First-principles data

* La10Sn3Te3 in P-62m, 119Sn Mössbauer resonance: r2SCAN meta-GGA Sn IS vs. CaSnO3 or SnO2 1.86 mm/s, ΔEQ(Sn) -0.54 mm/s, Vzz(Sn) 6.10 ×10²¹ V/m², asymmetry parameter of the electric field gradient at Sn 0.70
* BaPdAl9 in P63/mmc: r2SCAN meta-GGA lightness (L*) 86, a* 0.00, CIELAB b* -2, C* 2
* Rb4ZrO4 in P-1: r2SCAN meta-GGA distance between the nearest zirconium and oxygen atoms 1.98 Å, distance between the nearest rubidium and oxygen atoms 2.78 Å
* ScNiRu in Imma: r2SCAN meta-GGA width of the hyperbolic frequency range 0.00 eV, mean imaginary dielectric constant ε₂ due to interband transitions at wavelengths of 800 to 2500 nm 53
* La4Y3In4 in Immm: r2SCAN meta-GGA ε2^inter(3 eV) 9.1, ε2^inter(5 eV) 5.9
* ZrSi2 in Fddd: r2SCAN meta-GGA partial DOS of Zr 4d states at EF per eV and Zr atom 0.57, partial DOS of Si 3p states at EF per eV and Si atom 0.15
* C13H11Cl2N2Sb in P21/m: HSE06 hybrid DFT calculated band gap 2.90 eV
* Na4PbSi2S6 in C2: r2SCAN shifted to the HSE06 gap + spin-orbit coupling refractive index at 589 nm normal to the ab plane 2.35, RI at 589 nm (along b) 2.47, n (E ∥ a, λ = 589 nm) 2.47
* TlHg3Sb2Br3 in Pbcm: r2SCAN+rVV10 shifted to the HSE06 gap calculated onset energy in excess of the band gap Eg 0.31 eV, direct absorption onset at α = 10 μm⁻¹ 2.39 eV, absorption coefficient at 589 nm from direct transitions 1.5 per μm, ideal PCE at 0.5 μm absorber thickness (direct transitions only) 21.1 %
* HfPd4Au2 in P1: r2SCAN meta-GGA unscreened plasma frequency 3.33 eV, r.m.s. Fermi speed 4.79 ×10⁵ m/s, figure of merit ρ0λ 23.0 ×10⁻¹⁶ Ω m², plasma frequency along the direction where it is lowest 2.94 eV, maximum Drude plasma frequency 3.63 eV, figure of merit ρλ along the optimal transport axis 19.6 ×10⁻¹⁶ Ω m²
* K2BaCu(NO2)6 in Fmmm: r2SCAN+U avg. Bader vol. (K) 22.4 Å³, avg. Bader vol. (Ba) 22.3 Å³, avg. Bader vol. (Cu) 9.7 Å³, avg. Bader vol. (N) 8.2 Å³, avg. Bader vol. (O) 16.0 Å³
* C8H20NiO8 in P-1: r2SCAN+rVV10 number of 3d electrons per nickel atom in filled states 8.3, centroid of the occupied Ni 3d PDOS (E_VBM = 0) -1.00 eV, number of 1s electrons per hydrogen atom in filled states 0.6, centroid of the occupied H 1s PDOS (E_VBM = 0) -5.51 eV, number of 2p electrons per carbon atom in filled states 2.8, centroid of the occupied C 2p PDOS (E_VBM = 0) -4.69 eV